DFT results

Q: What does r2SCAN give for HfSrF<sub>6</sub> in Fm-3m, no. 225?
A: The energy offset between the first and second valence bands is 0.00 eV.

Task: estimate the r2SCAN result for ZnPtCa<sub>3</sub> in P2<sub>1</sub>/c, no. 14.
Answer: volume per atom 26.7 A^3/atom

Q: What does r2SCAN give for Y2MnAg in P4/mmm?
A: The yttrium 4d density of states at the Fermi energy per eV per yttrium atom is 0.91, the manganese 3d density of states at the Fermi energy per eV per manganese atom is 0.55 and the silver 4d density of states at the Fermi energy per eV per silver atom is 0.069.

Q: What does r2SCAN give for Au<sub>3</sub>Ca<sub>4</sub>As in I4/mmm, no. 139?
A: The reflectivity (450 nm) is 57 %, the reflectivity (550 nm) is 62 %, the reflectivity (633 nm) is 60 % and the reflectivity (650 nm) is 59 %.

Task: estimate the r2SCAN result for Pd<sub>4</sub>Sr<sub>2</sub>GeAs<sub>3</sub> in P-4m2, no. 115.
Answer: average Bader volume per Sr atom 18.1 Å3, average Bader volume per Pd atom 20.2 Å3, average Bader volume per Ge atom 18.6 Å3 and average Bader volume per As atom 21.1 Å3

Task: estimate the r²SCAN+U+rVV10 result for CuTl<sub>2</sub>BrCl<sub>3</sub> in Cmmm, no. 65.
Answer: average Tl Bader charge 0.75 e, average Cu Bader charge 0.98 e, average Br Bader charge -0.60 e and average Cl Bader charge -0.62 e

Task: estimate the r²SCAN shifted to the HSE06 gap result for Cu3SbS3 in P21/c.
Answer: long-wavelength refractive index 2.92, ε<sub>∞</sub> 8.55, real refractive index (589 nm) 3.36, zero-frequency electronic birefringence Δn(0) 0.192, Δn(589 nm) 0.289 and optical absorption edge at 1 μm⁻¹ (direct transitions only) 2.07 eV

Task: estimate the r²SCAN+rVV10 shifted to the HSE06 gap result for PbSiH<sub>2</sub>F<sub>8</sub> in C2/m, no. 12.
Answer: refractive index n<sub>b</sub> at 589 nm 1.51, RI at 589 nm (almost normal to the bc plane) 1.51 and refractive index at 5° from [001] at a wavelength of 589 nm 1.58

Q: What does r²SCAN + spin-orbit coupling give for IrTaSi in F-43m, no. 216?
A: The spin splitting of the valence band is 39 meV, the k-linear spin-splitting coefficient of the valence band is 0.39 eV Å and the spin-orbit-induced spin splitting in the conduction band is 0.00 meV.

Task: estimate the r2SCAN result for Cu<sub>2</sub>Ca<sub>5</sub>N<sub>4</sub> in P4/ncc, no. 130.
Answer: shear elastic modulus 35.0 GPa, elastic modulus 90.3 GPa, transverse contraction ratio 0.29, crystal density 3.26 g/cm^3, B 71.5 GPa and universal anisotropy factor A<sub>U</sub> 0.33

Task: estimate the r²SCAN+U result for Mn2AlO6 in P-31m.
Answer: manganese site moment 2.55 μB and oxygen site moment -0.14 μB

Q: What does r2SCAN give for Ce<sub>3</sub>LiNa<sub>2</sub>S<sub>6</sub> in C2/m, no. 12?
A: The average Bader volume per Na atom is 9.4 Å3, the average Bader volume per Li atom is 4.5 Å3, the average Bader volume per Ce atom is 20.3 Å3 and the average Bader volume per S atom is 34.4 Å3.

Task: estimate the r2SCAN result for HfMnMgS<sub>4</sub> in Imma, no. 74.
Answer: net spin moment 0.00 μB per atom

Q: What does r²SCAN+rVV10 give for Al<sub>2</sub>MgCl<sub>8</sub> in C2/c, no. 15?
A: The effective mass m<sub>n</sub>* for electrons 10° away from the c axis is 0.40 m_e, the conduction-band effective mass along b is 0.47 m_e and the conduction-band effective mass 10° off the bc-plane normal is 0.57 m_e.

Task: estimate the r2SCAN result for Zn<sub>2</sub>Mg<sub>15</sub>La<sub>2</sub> in R-3m, no. 166.
Answer: optical absorption per unit volume of a small spherical particle in water between 400 and 700 nm 12 μm²/μm³ and optical absorption per unit volume of a small spherical particle in water between 700 and 1350 nm 2.9 μm²/μm³

Task: estimate the HSE06 result for CeSnOS2 in P4/nmm.
Answer: theoretical band gap 0.00 eV